First-principles data

At the DFT (r2SCAN) level, the RuRbS₂(130) surface (C2/c, no. 15) shows a specific surface energy of 0.2 J m-2.

According to r²SCAN+rVV10, the PbLa₃O(221) surface (Pm3̄m, no. 221) has a specific surface energy of 1.1 J m-2.

At the DFT (r2SCAN) level, the (103) surface of Zr4NiZn (I422) (no spin) shows a specific surface energy of 1.8 J m-2.

According to RPBE, the SnCuAsTe(011̄2) surface (R3m, no. 160) has a specific surface energy of 0.3 J m-2.

According to r²SCAN+rVV10, the perovskite lanthanum indate(120) surface has a specific surface energy of 1.5 J m-2.

At the r²SCAN+rVV10 level, the Al₂Lu₆C(100) surface (P4/mmm, no. 123) shows a specific surface energy of 1.4 J m-2.

According to DFT (r2SCAN), the Cu₂IrHf₃(101̄2) surface (P3̄m1, no. 164) has a specific surface energy of 1.9 J m-2.

At the DFT-PBEsol level, the (101) surface of YRhO3 (Pnma) (remark: may be polar) shows a specific surface energy of 1.9 J m-2.

According to DFT (r2SCAN), the ZnKP(0001) surface (P6₃/mmc, no. 194) has a specific surface energy of 0.5 J m-2.

At the DFT (r2SCAN) level, the WTi₂Si₂(111) surface (P4/mbm, no. 127) shows a specific surface energy of 2.4 J m-2.

According to r²SCAN+U, the V₂MnO₅(110) surface (Cmcm, no. 63) has a specific surface energy of 0.9 J m-2.

At the DFT (r2SCAN) level, the (112) surface of ZrCuSiAs (P4/nmm) shows a specific surface energy of 1.4 J m-2.